Calculated properties

At the DFT-r2SCAN level, Sn segregant at the N-terminated Cu(111)/WC-type TaN(0001) coincidence interface (solute coverage 1 atom per 0.66 nm², 4:3 coincidence cell, 30° rotation, TaN strained -0.6% and -0.6%) (remark: this method missed its lab check; an idealized interface, with no sites tried inside the TaN; may not be fully relaxed; the fracture surfaces are metastable) shows a free-surface minus interface segregation energy per solute atom (Rice-Wang, negative = embrittling), with the solute on the TaN fracture surface of -2.01 eV and a change in interfacial work of separation ΔW_sep per area, solute on the TaN side after fracture of -0.48 J m-2.
According to RPBE, Si substituting for Ru at the coincidence interface of RuAl(110) with Si-terminated 3C-SiC(111) (one solute atom per 1.64 nm², matched at 13:20 surface cells, rotated by 16.1°, SiC strained by 0.8% and -1.3%) (remark: the same calculation in r2SCAN missed its lab check; an idealized interface, with no sites tried inside the SiC) has a free-surface minus interface segregation energy per solute atom (Rice-Wang, negative = embrittling), with the solute on the RuAl fracture surface of -0.67 eV.
At the RPBE level, H at the bcc Mo Σ11 (332)[1-10] symmetric tilt boundary (solute concentration at the boundary of 1 atom/0.93 nm²) (remark: only its sign in r2SCAN was checked against measurements) shows a Rice-Wang change in work of separation per solute atom, solute at its most stable site on either fracture surface (negative if embrittling) of -0.58 eV.
According to DFT-PBEsol, Mo at the coincidence interface of Rh(111) with Ti-terminated TiN(111) (one solute atom per 1.00 nm², matched at 16:13 surface cells, rotated by 13.9°, TiN strained by -0.4% and -0.4%) (remark: the same calculation in r2SCAN missed its lab check; an idealized interface, with no sites tried inside the TiN; the conductor would break within itself first) has a Rice-Wang change in work of separation per solute atom, solute on the Rh fracture surface (negative if embrittling) of -0.45 eV.
At the DFT-PBEsol level, C at the Rh/β-Si3N4 coincidence phase boundary, (111) plane of Rh against (0001) plane of β-Si3N4 (solute coverage 1 atom per 1.56 nm², 25:3 coincidence cell, 30° rotation, Si3N4 strained 2% and 2%) (remark: the same calculation in r2SCAN missed its lab check; an idealized interface, with no sites tried inside the Si3N4; includes a transfer of charge that parted faces wouldn't have) shows a free-surface minus interface segregation energy per solute atom (Rice-Wang, negative = embrittling), with the solute on the Si3N4 fracture surface of 1.31 eV.
At the RPBE level, hydrogen at the coincidence-lattice interface between Mo(110) and bcc Ta(110) (A = 0.63 nm² per solute, coincidence lattice of 9:8 surface meshes, azimuthal rotation 19.5°, Ta strained by 1.1% and 1.1%) (remark: the same calculation in r2SCAN missed its lab check; an idealized interface, with no sites tried inside the Ta; an atom of the conductor has entered the other material) shows a Rice-Wang change in work of separation per solute atom, solute on the Ta fracture surface (negative if embrittling) of -0.99 eV.
At the RPBE level, S substituting for Si at the (211) twin boundary in C11b WSi2 (solute concentration at the boundary of 1 atom/0.85 nm²) (remark: not checked against measurements) shows a Δ(2γ_int) per solute atom in the Rice-Wang model, solute in the as-cleaved position (negative = embrittling) of -1.74 eV.
At the RPBE level, Cl in place of Al at the RuAl(110) / TaN(0001) (WC-type, Ta-terminated) coincidence interface (solute coverage 1 atom per 1.51 nm², 6:10 coincidence cell, 24.7° rotation, TaN strained 1.6% and -0.5%) (remark: the same calculation in r2SCAN missed its lab check; an idealized interface, with no sites tried inside the TaN; the conductor would break within itself first) shows a free-surface minus interface segregation energy per solute atom (Rice-Wang, negative = embrittling), with the solute on the TaN fracture surface of -3.34 eV.
At the DFT-r2SCAN level, S substituting for Cu at the coincidence interface of Al-terminated θ-CuAl2(001) with TiN(001) (solute coverage 1 atom per 0.72 nm², 1:4 coincidence cell, 0° rotation, TiN strained 0.3% and 0.3%) (remark: this method missed its lab check; an idealized interface, with no sites tried inside the TiN) shows a free-surface minus interface segregation energy per solute atom (Rice-Wang, negative = embrittling), with the solute on the CuAl2 fracture surface of -1.72 eV and a change in interfacial work of separation ΔW_sep per area, solute on the CuAl2 side after fracture of -0.38 J m-2.
At the DFT-r2SCAN level, S substituting for Al at the Σ11 (113)[1-10] symmetric tilt grain boundary in L12 Al3Sc (one solute atom per 1.11 nm²) (remark: not checked against measurements) shows a Rice-Wang change in work of separation per solute atom, solute at its most stable site on either fracture surface (negative if embrittling) of -1.53 eV, a change in work of separation per unit area (solute at its most stable site on either fracture surface) of -0.22 J m-2 and a free-surface segregation energy ΔE_seg^FS in Al3Sc, relative to the solute on a substitutional bulk site, for the most stable site on either fracture surface (negative = segregation favored) of -2.54 eV.
At the RPBE level, interstitial N at the coincidence interface of tetragonal WSi2(110) with N-terminated TiN(111) (solute coverage 1 atom per 0.71 nm², 4:9 coincidence cell, 0.2° rotation, TiN strained 1.2% and 0.4%) (remark: the same calculation in r2SCAN missed its lab check; an idealized interface, with no sites tried inside the TiN; the fracture surfaces are metastable) shows a free-surface minus interface segregation energy per solute atom (Rice-Wang, negative = embrittling), with the solute on the WSi2 fracture surface of -0.65 eV.
According to DFT-r2SCAN, Al substituting for Co at the coincidence interface of Si-terminated CoSi2(111) with Ta-terminated WC-type TaN(0001) (solute coverage 1 atom per 0.86 nm², 7:12 coincidence cell, 10.9° rotation, TaN strained -2.2% and -2.2%) (remark: this method missed its lab check; an idealized interface, with no sites tried inside the TaN; the conductor would break within itself first) has a free-surface minus interface segregation energy per solute atom (Rice-Wang, negative = embrittling), with the solute on the CoSi2 fracture surface of -0.74 eV and a change in interfacial work of separation ΔW_sep per area, solute on the CoSi2 side after fracture of -0.14 J m-2.
According to DFT-PBEsol, a solute Co atom at the [001] symmetric tilt CSL boundary Σ17(410) in fcc Cu (solute concentration at the boundary of 1 atom/0.79 nm²) (remark: only its sign in r2SCAN was checked against measurements) has a Rice-Wang change in work of separation per solute atom, solute at its most stable site on either fracture surface (negative if embrittling) of -0.22 eV.
At the RPBE+D4 level, Co at the coincidence interface between Ru(0001) and bilayer graphene (one solute in every 0.82 nm², 13:16 surface cells coincident, 13.9° twist, graphene lattice strained by -1% and -1%) (remark: the same calculation in r2SCAN missed its lab check; an idealized interface, with no sites tried inside the graphene) shows a Rice-Wang change in work of separation per solute atom, solute on the Ru fracture surface (negative if embrittling) of 0.08 eV.
At the DFT-r2SCAN level, Nb at the Cu/β-Si3N4 coincidence phase boundary, (111) plane of Cu against (0001) plane of β-Si3N4 (solute coverage 1 atom per 0.50 nm², 9:1 coincidence cell, 0° rotation, Si3N4 strained -0.3% and -0.3%) (remark: this method missed its lab check; an idealized interface, with no sites tried inside the Si3N4; the conductor would break within itself first; the fracture surfaces are metastable) shows a Rice-Wang change in work of separation per solute atom, solute on the Cu fracture surface (negative if embrittling) of 0.63 eV and a work of separation with solute minus that without, per area (solute on the Cu side of the fracture) of 0.20 J m-2.
According to RPBE, S substituting for Co at the coincidence interface of B20 CoSi(001) with Ta-terminated WC-type TaN(0001) (solute coverage 1 atom per 1.54 nm², 8:21 coincidence cell, 0° rotation, TaN strained -0.5% and -1.5%) (remark: the same calculation in r2SCAN missed its lab check; an idealized interface, with no sites tried inside the TaN; the interface was relaxed in a higher electronic state; a lower, rearranged form on a fracture surface isn't counted; the host has moments that may be an artifact; the conductor would break within itself first) has a free-surface minus interface segregation energy per solute atom (Rice-Wang, negative = embrittling), with the solute on the TaN fracture surface of -4.50 eV.
According to RPBE, MnP-type NiSi with As substituted on Si sites at the (111) twin boundary (solute concentration at the boundary of 1 atom/1.14 nm²) (remark: not checked against measurements; the cut leaves faces that lie above the crystal's plain ones) has a Δ(2γ_int) per solute atom in the Rice-Wang model, solute in the as-cleaved position (negative = embrittling) of -0.67 eV.
According to DFT-r2SCAN, C substituting for Si at the coincidence interface of tetragonal WSi2(110) with Si-terminated 3C-SiC(111) (solute coverage 1 atom per 0.71 nm², 4:9 coincidence cell, 0.2° rotation, SiC strained -1.7% and -2.5%) (remark: this method missed its lab check; an idealized interface, with no sites tried inside the SiC; a lower, rearranged form isn't counted; may not be fully relaxed) has a free-surface minus interface segregation energy per solute atom (Rice-Wang, negative = embrittling), with the solute on the WSi2 fracture surface of -0.14 eV and a change in interfacial work of separation ΔW_sep per area, solute on the WSi2 side after fracture of -0.03 J m-2.
According to DFT-PBEsol, P substituting for Ni at the Σ5 (310)[001] symmetric tilt grain boundary in CsCl-type NiAl (one solute atom per 0.78 nm²) (remark: not checked against measurements) has a Δ(2γ_int) per solute atom in the Rice-Wang model, solute in the as-cleaved position (negative = embrittling) of -1.11 eV.
At the DFT-r2SCAN level, As substituting for Si at the coincidence interface of tetragonal MoSi2(110) with Ti-terminated TiN(111) (one solute atom per 0.71 nm², matched at 4:9 surface cells, rotated by 0.1°, TiN strained by 0.9% and 0.6%) (remark: this method missed its lab check; an idealized interface, with no sites tried inside the TiN; the conductor would break within itself first) shows a free-surface minus interface segregation energy per solute atom (Rice-Wang, negative = embrittling), with the solute on the MoSi2 fracture surface of -0.44 eV and a change in interfacial work of separation ΔW_sep per area, solute on the MoSi2 side after fracture of -0.10 J m-2.
At the RPBE level, Ta at the Cu(111)/TiN(111) coincidence interface with N-terminated TiN (solute coverage 1 atom per 0.66 nm², 4:3 coincidence cell, 30° rotation, TiN strained -2.4% and -2.4%) (remark: the same calculation in r2SCAN missed its lab check; an idealized interface, with no sites tried inside the TiN; the two sides sheared, so it depends on the coverage) shows a free-surface minus interface segregation energy per solute atom (Rice-Wang, negative = embrittling), with the solute on the TiN fracture surface of -0.24 eV.
At the DFT-r2SCAN level, interstitial N at the Σ3 (111)[1-10] symmetric tilt grain boundary in fluorite NiSi2 (solute concentration at the boundary of 1 atom/0.88 nm²) (remark: not checked against measurements) shows a Δ(2γ_int) per solute atom in the Rice-Wang model, solute in the as-cleaved position (negative = embrittling) of 0.24 eV, an areal change in separation energy caused by the solute, with no solute rearrangement to other sites on the fracture surface of 0.04 J m-2 and an energy to move an interstitial solute from bulk NiSi2 to the free surface, solute as found on cleavage (negative if bound) of -0.57 eV.
According to RPBE, titanium at the (11-22)[1-100] symmetric tilt grain boundary in hcp ruthenium (solute concentration at the boundary of 1 atom/0.95 nm²) (remark: only its sign in r2SCAN was checked against measurements) has a Rice-Wang change in work of separation per solute atom, solute at its most stable site on either fracture surface (negative if embrittling) of -0.17 eV.
At the DFT-r2SCAN level, S substituting for Si at the (103)[010] symmetric tilt grain boundary in C11b MoSi2 (one solute atom per 0.99 nm²) (remark: not checked against measurements) shows a Rice-Wang change in work of separation per solute atom, solute at its most stable site on either fracture surface (negative if embrittling) of -2.62 eV, a change in work of separation per unit area (solute at its most stable site on either fracture surface) of -0.42 J m-2 and a free-surface segregation energy ΔE_seg^FS in MoSi2, relative to the solute on a substitutional bulk site, for the most stable site on either fracture surface (negative = segregation favored) of -3.04 eV.